Computed values

Calculations on Fe substituting for In in ordered In0.125Al0.875N (Cm, No. 8) (ordered phase of the alloy) with r²SCAN yield a nearest-neighbour Fe–N distance, charge state +1 of 1.88 Å, a Fe off-site displacement, q = +1 of 0.02 Å, a nearest-neighbour Fe–N distance, charge state 0 of 1.96 Å, a Fe off-site displacement, q = 0 of 0.01 Å, a nearest-neighbour Fe–N distance, charge state -1 of 2.02 Å and a Fe off-site displacement, q = -1 of 0.04 Å.

Calculations on Fe substituting for Ta in orthorhombic Ta3N5 (4c site, 6-fold coordinated by nitrogen, average site–N distance 2.08 Å) with r²SCAN yield a nearest-neighbour Fe–N distance, charge state +4 of 1.91 Å, a Fe off-site displacement, q = +4 of 0.38 Å, a nearest-neighbour Fe–N distance, charge state -3 of 2.01 Å and a Fe off-site displacement, q = -3 of 0.08 Å.

Calculations on Fe substituting for Al in ordered Sc0.125Al0.875N (Cm, No. 8) (ordered alloy, Wyckoff position 2a, coordinated by 4 N at an average distance of 1.91 Å) with HSE yield a nearest-neighbour Fe–N distance, charge state -1 of 2.02 Å, a Fe off-site displacement, q = -1 of 0.04 Å, a nearest-neighbour Fe–N distance, charge state -2 of 1.99 Å and a Fe off-site displacement, q = -2 of 0.31 Å.

With HSE, we obtain for Fe substituting for Ga in wurtzite GaN (P63mc, No. 186) a nearest-neighbour Fe–N distance, charge state +1 of 1.92 Å, a Fe off-site displacement, q = +1 of 0.01 Å, a nearest-neighbour Fe–N distance, charge state -1 of 2.02 Å and a Fe off-site displacement, q = -1 of 0.01 Å.